First-principles data

DFT-r2SCAN run on BaIn4Ga2 in Cmmm finished: (ρλ)_max (worst transport axis) = 18.5 ×10⁻¹⁶ Ω m²
DFT-r2SCAN run on CeCoAl4 in Pmma finished: logarithmic derivative of the magnetic moment with respect to volume = 0.15, hydrostatic bulk modulus = 87.4 GPa
DFT-r2SCAN run on Gd2ThMg in P4/mmm finished: mean atoms-in-molecules (AIM) charge on Gd = 0.57 e, mean atoms-in-molecules (AIM) charge on Th = -0.68 e, mean atoms-in-molecules (AIM) charge on Mg = -0.46 e
DFT-r2SCAN run on Ca4Ni3Zn in Pmm2 finished: reflectance at a wavelength of 450 nm = 54 %, reflectance at a wavelength of 550 nm = 53 %, reflectance at a wavelength of 633 nm = 53 %, reflectance at a wavelength of 650 nm = 53 %
r2SCAN+rVV10 run on LuOBr in R-3m finished: average Bader volume of Lu = 12.4 Å³, average Bader volume of O = 13.6 Å³, average Bader volume of Br = 32.9 Å³
DFT-r2SCAN run on MgIrCu in Imma finished: elastic modulus c44 = 81.2 GPa, elastic modulus c55 = 84.8 GPa, elastic modulus c66 = 47.9 GPa
DFT-r2SCAN run on NaBeCrSe3 in Cmcm finished: effective hole mass along the crystallographic c axis = 0.39 m_e, hole effective mass along the a axis = 0.51 m_e, mh* along b = 7.5 m_e
DFT-r2SCAN run on Sc4PtZnGa2 in R-3m finished: Sc 3d PDOS at EF (states/eV/Sc atom) = 0.55, Pt 5d PDOS at EF (states/eV/Pt atom) = 0.30, Zn 3d PDOS at EF (states/eV/Zn atom) = 0.008, Ga 4s PDOS at EF (states/eV/Ga atom) = 0.029, Ga 4p PDOS at EF (states/eV/Ga atom) = 0.20
DFT-r2SCAN run on KCuRe2O8 in P-3 finished: electron effective mass for density of states calculations = 4.7 m_e, CB effective density of states at room temperature = 2.6e+20 cm^-3, energy separation between the two lowest conduction bands = 0.16 eV, effective hole mass = 26 m_e, density-of-states mass md* for holes = 24 m_e, effective DOS Nv (T = 300 K) = 3e+21 cm^-3
DFT-HSE06 run on Sr7HfN6 in Pbcn finished: theoretical bandgap = 2.0 eV
DFT-r2SCAN run on SrCaPd2P2 in P-3m1 finished: intraband plasma frequency = 5.04 eV, Fermi velocity vF (rms) = 6.29 ×10⁵ m/s, figure of merit ρ0λ = 15.4 ×10⁻¹⁶ Ω m², lowest plasma frequency ωp = 0.97 eV, maximum Drude plasma frequency = 6.14 eV, ρ0λ along the best axis = 10.8 ×10⁻¹⁶ Ω m²
DFT-r2SCAN run on LaAuAl in P-6m2 finished: intraband plasma frequency = 2.90 eV, Fermi velocity vF (rms) = 3.73 ×10⁵ m/s, figure of merit ρ0λ = 25.5 ×10⁻¹⁶ Ω m², lowest plasma frequency ωp = 2.74 eV, maximum Drude plasma frequency = 2.98 eV, ρ0λ along the best axis = 22.1 ×10⁻¹⁶ Ω m²
r2SCAN+rVV10 run on strontium subnitride (Sr2N) in P-3m1 finished: magnitude of CQ(N) = 0.386 MHz, highest nuclear quadrupole resonance frequency of nitrogen = 0.289 MHz
r2SCAN+SOC run on TlLa2AgS4 in Cmcm finished: spin-splitting energy ΔE (VB) = 0.00 meV, k-linear spin-splitting coefficient of the valence band = 0.00 eV Å, conduction-band spin splitting = 0.00 meV, conduction-band spin-splitting constant α = 0.00 eV Å
DFT-r2SCAN run on SrBi15Ti12O48 in P1 finished: magnetization M = 0.0 μB per atom
DFT-HSE06 run on BiMg30CoO32 in P4/mmm finished: bandgap calculated with spin–orbit coupling (SOC) = 1.99 eV
r2SCAN+U run on LiBaTiF6 in C2/c finished: zz component of the Li electric-field-gradient tensor in its principal axis system = -0.03 ×10²¹ V/m², EFG asymmetry parameter η at the Li site = 0.40, magnitude of CQ(Li) = 0.029 MHz, highest nuclear quadrupole resonance frequency of lithium = 0.015 MHz, zz component of the Ba electric-field-gradient tensor in its principal axis system = -7.78 ×10²¹ V/m², EFG asymmetry parameter η at the Ba site = 0.39
DFT-r2SCAN run on strontium copper tungstate (Sr2CuWO6) in I4/m finished: elastic modulus c11 = 269 GPa, elastic modulus c12 = 88.4 GPa, elastic modulus c13 = 102 GPa, elastic modulus c33 = 173 GPa, elastic modulus c44 = 47.4 GPa, elastic modulus c66 = 75.0 GPa
DFT-r2SCAN run on ZrCrAl6 in P4/mmm finished: magnitude of CQ(Cr) = 8.65 MHz, highest nuclear quadrupole resonance frequency of chromium = 4.32 MHz
DFT-r2SCAN run on Cs2KPdF6 in I4/mmm finished: bulk elastic modulus = 38 GPa
DFT-r2SCAN run on TlBaIO6 in P-31c finished: energy offset between the first and second valence bands = 0.00 eV
DFT-r2SCAN run on Sr2O(SO4) in C2/m finished: energy above the convex hull = 78 meV atom⁻¹, cohesive energy per atom = 5.08 eV atom⁻¹, density = 3.87 g/cm^3
DFT-r2SCAN run on ScRh3Sn2 in P-3m1 finished: ε′(633 nm) = 5.8, ε2 at 633 nm = 14
DFT-HSE06 run on Cs2RbIn9 in I-4m2 finished: theoretical bandgap = 0.3 eV